According to HSE, Be on Al's site in wurtzite AlN (P63mc) (charge -1) has a shortest Be–N interatomic distance of 1.82 Å, a Be–N stretching force constant for the nearest N atom of 1.2 eV/Å², a d(Be–N) for the 2nd–4th nearest N atoms of 1.84 Å and a bond-stretching force constant between beryllium and each of its 2nd to 4th closest nitrogen atoms of 0.7 eV/Å².